Calculated properties

A Ga atom (neighbours O at 1.85, 1.86 and 1.92 Å; nearest metal Ga at 3.02 Å; 1.77 Å from the defect) with the most spin in its sphere at an O vacancy (charge +1; the missing O was bonded to 2 Ga and 2 Zn; nearest metals Ga at 1.8 Å, Zn at 2.1 Å, Ga at 2.4 Å, Zn at 2.5 Å and Ga at 3.4 Å) in amorphous Ga-Zn oxide (Ga:Zn = 2:1) was studied in r²SCAN (remark: not checked against measurements; a learned potential made the glass; this method's Ga and In couplings were 30 to 70% too small in two measured radicals; the isotropic part lacks core polarization; this form is never the stable one in HSE06), where its a_iso for ⁶⁹Ga equals 3040 MHz, its ⁶⁹Ga hyperfine tensor eigenvalue closest to zero equals 2961 MHz, its intermediate-magnitude principal value of the ⁶⁹Ga hyperfine tensor equals 2962 MHz and its principal ⁶⁹Ga hyperfine coupling constant of largest magnitude equals 3196 MHz.
A Ga atom (neighbours O at 1.80, 1.83, 1.89 and 1.93 Å; nearest metal Ga at 3.06 Å; 4.47 Å from the defect) at interstitial H (charge 0; as H on metal; nearest metals Ga at 2.2 Å, In at 2.8 Å, Ga at 2.8 Å, Ga at 3.0 Å and Ga at 3.1 Å) in a-InGaO (In:Ga = 1:5) was studied in LAK on r2SCAN geometries (remark: a learned potential made the glass; the structure isn't a minimum in HSE06; the isotropic part lacks core polarization; this form is never the stable one in HSE06), where its a_iso for ⁶⁹Ga equals 16.2 MHz, its ⁶⁹Ga hyperfine tensor eigenvalue closest to zero equals 13.5 MHz, its intermediate-magnitude principal value of the ⁶⁹Ga hyperfine tensor equals 13.8 MHz and its principal ⁶⁹Ga hyperfine coupling constant of largest magnitude equals 21.2 MHz.
Within LAK on r2SCAN geometries, a Ga atom (neighbours O at 1.81, 1.85, 1.86 and 1.92 Å; nearest metal Ga at 2.90 Å; 4.75 Å from the defect) at an O vacancy (charge +1; the missing O was bonded to 1 In, 2 Ga and 1 Zn; nearest metals In at 2.1 Å, Ga at 2.4 Å, Zn at 2.6 Å, Ga at 2.8 Å and Zn at 3.2 Å) in amorphous In-Ga-Zn-O (In:Ga:Zn = 1:4:1) (remark: not checked against measurements; a learned potential made the glass; the isotropic part lacks core polarization; this form is never the stable one in HSE06) is found to have an a_iso for ⁶⁹Ga of 96.0 MHz, a ⁶⁹Ga hyperfine tensor eigenvalue closest to zero of 93.0 MHz, an intermediate-magnitude principal value of the ⁶⁹Ga hyperfine tensor of 93.0 MHz and a principal ⁶⁹Ga hyperfine coupling constant of largest magnitude of 102 MHz.
Within LAK on r2SCAN geometries, a Ga atom (neighbours O at 1.79, 1.85, 1.87 and 1.89 Å; nearest metal Zn at 3.12 Å; 4.51 Å from the defect) at an O vacancy (charge +1; the missing O was bonded to 1 In, 1 Ga and 2 Zn; nearest metals Ga at 1.9 Å, In at 2.2 Å, Zn at 2.4 Å, Zn at 2.6 Å and Ga at 3.4 Å) in amorphous InGaZnO4 (cooled at 270 K/ps) (remark: not checked against measurements; a learned potential made the glass; the isotropic part lacks core polarization; this form is never the stable one in HSE06) is found to have an a_iso for ⁶⁹Ga of 56.5 MHz, a ⁶⁹Ga hyperfine tensor eigenvalue closest to zero of 53.8 MHz, an intermediate-magnitude principal value of the ⁶⁹Ga hyperfine tensor of 53.9 MHz and a principal ⁶⁹Ga hyperfine coupling constant of largest magnitude of 62.0 MHz.